{"formula": "KBa4Cd2Al3Bi", "sg": "No. 187", "xc": "r2SCAN meta-GGA", "volume [A^3/atom]": 33.9}
{"formula": "ScCl2F", "sg": "No. 71", "xc": "r2SCAN+rVV10", "magnetic moment per atom [μB per atom]": 0.00}
{"formula": "Ba2B3S6Br", "sg": "No. 155", "xc": "HSE06 hybrid DFT", "magnetic moment per atom [μB per atom]": 0.00}
{"formula": "CeCu2P2", "sg": "P-3m1", "case": "temperature: 600", "xc": "a constant relaxation time in r2SCAN with spin-orbit coupling", "thermopower of the undoped material at 600 K [uV/K]": 378}
{"formula": "KAlSiS4", "sg": "No. 82", "xc": "LDA, for one domain at 0 K", "magnitude of the longitudinal piezoelectric coefficient d33 along c [pC/N]": 0.0}
{"formula": "Ge2TeSe", "sg": "R3m", "case": "temperature: 600, bands: hse06, carriers: holes, doping: 19", "xc": "derived from strained cells' stresses (r2SCAN+rVV10)", "compressional wave speed cL [km/s]": 3.2}
{"formula": "LuHfN2", "sg": "No. 141", "xc": "r2SCAN meta-GGA", "lowest of the three principal plasma energies [eV]": 6.38, "α_sol (flat surface) [%]": 26, "plasmonic figure of merit −ε′/ε″ at 633 nm": 4.72, "optical reflectivity at a wavelength of 633 nm [%]": 87, "polarised reflectance contrast ΔR at 633 nm [points]": 10, "ratio of the second-largest to the largest principal plasma energy": 1}
{"formula": "chalcopyrite ZnSnAs2", "sg": "No. 122", "xc": "r2SCAN meta-GGA", "enthalpy of formation [eV per atom]": -0.26, "measured": "formation enthalpy -58.6 kJ/mol"}
{"formula": "Sc2Hf2O7", "sg": "No. 38", "xc": "r2SCAN meta-GGA", "enthalpy of formation [eV per atom]": -3.73}
{"formula": "Mg3TaON3", "sg": "No. 8", "case": "start: r²SCAN", "xc": "G₀W₀@r2SCAN", "G0W0-corrected r2SCAN minimum direct band gap [eV]": 2.29, "difference between the direct and fundamental band gaps (G0W0 from r2SCAN) [eV]": 0.00}
{"formula": "D023-ZrGa3", "sg": "No. 139", "xc": "r2SCAN meta-GGA", "volume [A^3/atom]": 17.0}
{"formula": "TlCaSbTe3", "sg": "No. 12", "xc": "r2SCAN, on the structure from rev-vdW-DF2, of the electrons alone", "index of refraction computed with r²SCAN": 4.399, "Δn (r2SCAN)": 0.990}